Calculated properties

polar orthorhombic HfO₂ (space group Pca2₁), (001) film at -3% biaxial strain, uniform polarization reversal with oxygen crossing the cation planes, through Pbcm by r2SCAN+rVV10 -> mean travel of the anions relative to the cations 0.671 Å, effective charge of an anion over its travel -1.95 e